Formula	Symmetry	Case	Theory	Remark	Result
Mg2PN3	Cmc21	Pb substituting for P, 1 in 8	PBEsol+D3(BJ)	doubtful: it includes the strain energy of another functional's geometry	substitution energy 8.12 eV
GaAlPSb	#115	S substituting for P (next to 4 Al), site fraction 1/8	LAK	-	calculated widest gap near the Fermi level 0.845 eV; calculated gap between filled and empty levels 0.000 eV
titanium(III) oxychloride (TiOCl)	#59	two-dimensional crystal, N = 2 layers	rev-vdW-DF2	-	density of states within about 0.2 eV of the Fermi level 0.531 states/eV per atom
Ba4CuZn	#123	-	PET-OMat-S (machine-learned potential)	-	lowest optical phonon at the zone centre (negative if imaginary) 21.54 cm⁻¹
Ga2Al3N5	C2/m	-	GGA-PBEsol	-	volume 8.7 Å³ per atom
PdAuSn6Sb2(100)	#5	17.4 Å thick film	r²SCAN	doubtful: the cells may differ in a second way, such as a distortion that only some of them made, so their differences needn't come from the stated change	work function 4.34 eV
Ca3Ru4Ge4	#217	neutral missing Ru atom, 44-site supercell	HSE	-	density of states within about 0.4 eV of the Fermi level 0.357 states/eV per atom
NbPt9Zn2	#123	-	GGA-PBEsol	-	density of states within about 0.4 eV of the Fermi level 0.598 states/eV per atom